First-principles data

compound & symmetry & system & method & remark & result \\
\hline
perovskite strontium stannate & Pnma & - & r2SCAN & - & frequency-pressure slope of the highest phonon mode 7.3 cm-1/GPa; Grüneisen parameter of the highest-frequency mode 1.59; minimum Grüneisen coefficient of vibrational modes with wavenumbers of at least 50 cm-1 0.4; volumetric elastic modulus 162 GPa \\
Ag₆SnTe₄ & Fmm2 & - & r²SCAN+rVV10 & - & DOS-weighted average phonon frequency ω_av 79 cm-1; Debye characteristic temperature from the first moment of the phonon spectrum 152 K; largest gap in the phonon spectrum 0 cm-1; zero-point vibrational energy 14.7 meV atom⁻¹; specific heat at constant volume at 298 K 0.212 kJ/(kg K) \\
RbCu₃S₂ & C2/m & electrons in the conduction band & HSE06 + spin-orbit coupling & - & maximum PF/τ at 300 K 2.2 ×10¹⁰ W/(m K² s); maximum PF/τ at 600 K 7.2 ×10¹⁰ W/(m K² s); maximum PF/τ at 900 K 18 ×10¹⁰ W/(m K² s) \\
V₃Se₄ & C2/m & for T = 600 K & r2SCAN & - & force from third-order IFCs as % of that from second-order IFCs at classical thermal displacements 24; four-phonon percentage of the total scattering rate of heat-carrying phonons 8; tunnelling contribution as a percentage of thermal conductivity 5 \\
CdZnTe₂ & I4̄2d & - & r²SCAN+rVV10 and r²SCAN & - & phonon frequency ω of the mode with the highest Raman intensity 54 cm-1; percent of the area under the Raman spectrum due to the strongest band 60; scattering efficiency of the strongest Raman line 440 ×10⁻⁹ per cm per sr; spectrally integrated Raman efficiency (all bands) 740 ×10⁻⁹ per cm per sr; average electronic contribution to the dielectric constant 7.70 \\
YScSe₃ & R3 & for T = 300 K & r²SCAN+rVV10 & - & lattice contribution to the thermal conductivity parallel to a 3.5 W/m·K; lattice thermal conductivity along the b axis 3.5 W/m·K; κ_L along c 2.8 W/m·K \\
K₂SnAs₂S₆ & P3̄ & for T = 600 K & r²SCAN+rVV10 & - & frequency at which the normalised accumulated lattice thermal conductivity for 100 nm crystallites reaches 50% 42 cm-1; frequency at which the normalised accumulated lattice thermal conductivity for 100 nm crystallites reaches 90% 122 cm-1 \\
TiV₇O₁₂ & P1 & - & HSE06 & - & ε_∞ 8.64; n 2.94; optical birefringence 0.821; sub-bandgap reflectance 0.242; electronic polarizability volume 35.0 Å³ per formula unit \\
hexagonal FeInO3 & P63/mmc & at 600 K & r²SCAN+U & - & Λ_median of heat-carrying phonons 25 nm; median group speed of heat-conducting phonon modes 3.3 km/s; median phonon lifetime (heat-carrying modes) 6.4 ps \\
Zn2(SeO4)(TeO3) & P21 & - & r2SCAN & - & 11 component of the elastic stiffness tensor in Voigt notation 121 GPa; 12 component of the elastic stiffness tensor in Voigt notation 34.8 GPa; 13 component of the elastic stiffness tensor in Voigt notation 42.9 GPa; 22 component of the elastic stiffness tensor in Voigt notation 68.5 GPa; 23 component of the elastic stiffness tensor in Voigt notation 30.2 GPa; 33 component of the elastic stiffness tensor in Voigt notation 84.3 GPa \\
niobium dioxide (NbO₂) & C2/m & for T = 300 K & r2SCAN & - & force from third-order IFCs as % of that from second-order IFCs at classical thermal displacements 15; four-phonon percentage of the total scattering rate of heat-carrying phonons 5; tunnelling contribution as a percentage of thermal conductivity 2 \\
kesterite-type Ag₂ZnGeSe₄ & - & - & HSE06 + spin-orbit coupling & - & intrinsic Seebeck coefficient at 900 K with DOS scattering -680 uV/K \\
ScWN₃ & P2₁/m & - & r2SCAN & without LO-TO splitting & top zone-centre optical mode 985 cm-1 \\
BaSrMgP₂ & Cmc2₁ & for T = 300 K & r²SCAN+rVV10 & - & frequency at 50% cumulative lattice thermal conductivity 44 cm-1; frequency at 90% cumulative lattice thermal conductivity 135 cm-1 \\
RbTmS₂ & R3̄m & hole-type charge carriers & HSE06 & - & maximum PF/τ at 300 K 12 ×10¹⁰ W/(m K² s); maximum PF/τ at 600 K 25 ×10¹⁰ W/(m K² s); maximum PF/τ at 900 K 42 ×10¹⁰ W/(m K² s) \\
ScSe2 & C2/m & at 300 K & r2SCAN & - & lattice contribution to the thermal conductivity parallel to a 2.8 W/m·K; lattice thermal conductivity along the b axis 7.6 W/m·K; κ_L along c 6.7 W/m·K \\
Hg₂Ge₂AsP₃ & C2 & - & r²SCAN + spin-orbit coupling & The undoped crystal's own electrons and holes change the coefficient by 10 μV/K or more up to 10¹⁸ per cm³ at 300 K, up to 10¹⁹ at 600 K and up to 10¹⁹ at 900 K, and the second set's often at heavier doping and lower temperature too. Those values, of which some even have their sign reversed, hang on the gap, and on giving electrons and holes the same relaxation time. r2SCAN usually makes a gap too narrow. HSE06 gives these bands a gap of 0.49 eV & electrical conductivity per relaxation time σ/τ of the undoped material in its most conductive direction at 300 K 0.16 ×10¹⁸ per Ω m s; electrical conductivity per relaxation time σ/τ of the undoped material in its most conductive direction at 600 K 0.84 ×10¹⁸ per Ω m s; electrical conductivity per relaxation time σ/τ of the undoped material in its most conductive direction at 900 K 1.8 ×10¹⁸ per Ω m s; undoped σ/τ along the second-best conducting axis at 300 K 0.080 ×10¹⁸ per Ω m s; undoped σ/τ along the second-best conducting axis at 600 K 0.51 ×10¹⁸ per Ω m s; undoped σ/τ along the second-best conducting axis at 900 K 1.3 ×10¹⁸ per Ω m s \\
Ti2Ta2In & I4/mmm & - & r2SCAN & - & plasma frequency 4.5 eV; ⟨v_F²⟩^(1/2) 0.39 ×10⁶ m/s; logarithmic moment ω_ln of the Eliashberg function 15 meV; λ-weighted rms phonon frequency √⟨ω²⟩ 18 meV; product λ⟨ω²⟩ of electron-phonon coupling strength and mean-square phonon energy 170 meV²; median phonon energy weighted by α²F(ω)/ω 15 meV \\
Ba₄TiP₄ & P4̄3n & - & r²SCAN+rVV10 and r²SCAN & - & average LO phonon energy 29 meV \\
II-Ni₄Nb₂O₉ & - & - & r²SCAN+U & without LO-TO splitting & top zone-centre optical mode 855 cm-1 \\
zinc titanium nitride (ZnTiN₂) & P3m1 & - & r2SCAN & - & Fröhlich coupling constant α for electrons 1.96; e⁻ polaron binding energy 121 meV; polaron effective mass m*_p (electron) 2.9 m_e; hole Fröhlich coupling constant 1.03; polaron binding energy E_p (holes) 61 meV; polaron mass for holes 0.62 m_e \\
GeSbTe₃ & R3̄ & for T = 600 K & r²SCAN+rVV10 & - & frequency at which the normalised accumulated lattice thermal conductivity for 100 nm crystallites reaches 50% 29 cm-1; frequency at which the normalised accumulated lattice thermal conductivity for 100 nm crystallites reaches 90% 66 cm-1 \\
K2UO4 & I4/mmm & - & r2SCAN & - & static dielectric constant ε_0 11.9 \\
ZnSnSbP & Cc & - & r2SCAN & - & temperature coefficient of the conduction band edge at 300 K (fixed lattice) -0.14 meV/K; conduction band edge shift due to zero-point motion in a fixed cell -15 meV; electron–phonon renormalisation of the conduction band minimum at 300 K with fixed lattice parameters -47 meV \\